tetragonal NiPt2Fe (space group P4/mmm), copper incorporated on the iron sublattice (CuFe), 1 in every 8 substituted | r2SCAN meta-GGA | lattice parameter along the a axis: 3.854 Å | c-axis length: 3.631 Å | average distance from the dopant site to its 12 nearest neighbors: 2.687 Å | change in cell volume per atom: -0.336 %
NiBi2 (space group Pa-3), (110) surface, 4.6 Å film | DFT-LDA (remark: doubtful: the average over energy may be far from the value at the Fermi level itself, and can even change the other way) | DOS near E_F (about ±0.4 eV): 0.620 states/eV per atom
tetragonal HgCd2S2Te (space group I-4m2), zinc incorporated on the cadmium sublattice (ZnCd), 1 in every 10 substituted | HSE06 hybrid DFT | theoretical widest band gap in the vicinity of the Fermi level: 0.985 eV | theoretical electronic gap between occupied and empty levels: 0.985 eV
GaAlSe3 (space group Cmc21) | SCAN | average electron effective mass: 0.19 m₀